Simulation summary

With r²SCAN, we obtain for Ca2H2Te (I4/mmm, tetragonal) an E_form of -1.2 eV/atom.
With r²SCAN, we obtain for Cu2LaCaO5 (P4/mmm, tetragonal) an E_form of -2.1 eV/atom.
Calculations on CuAgSr2Se2F2 (P-4m2, tetragonal) with r²SCAN yield an E_form of -2.2 eV/atom.
With r2SCAN+rVV10, we obtain for C14H14BrFO (P1, triclinic) an E_form of -0.2 eV/atom.